PBEsol on HSE06 geometries gives Fe on In's site in bixbyite In2O3 (space group Ia-3) (charge 0, spin 5/2, on the In site with 6 O at a mean 2.19 Å, about C2 symmetry, nucleus: In with 6 O at 2.13 to 2.24 Å, 3.82 Å from the atom with the most spin, mean of 2 alike) an e²Qq/h of ¹¹⁵In of 143 MHz and a site spin magnetisation (Voronoi-cell integration) of 0.005 electrons.